Simulation summary

MgReH8 (Cm); r²SCAN; formation energy: -0.06 eV/atom
trigonal LiSmS2 (No. 164); vdW-DF-cx; formation energy: -1.83 eV/atom
monoclinic Y2OCl4 (No. 11); r2SCAN+rVV10; formation energy: -3.00 eV/atom
hexagonal Ba2CaAl3Si3 (No. 187); r²SCAN; formation energy: -0.46 eV/atom
monoclinic Sc2MgCu2 (No. 12), ISPIN = 1; r²SCAN; formation energy: -0.20 eV/atom
orthorhombic K3Si2F11 (No. 67); r2SCAN+rVV10; formation energy: -3.40 eV/atom
orthorhombic KCoMn2O6 (No. 63); r2SCAN+U; formation energy: -1.81 eV/atom
orthorhombic CePdGe2 (No. 63); r²SCAN; formation energy: -0.82 eV/atom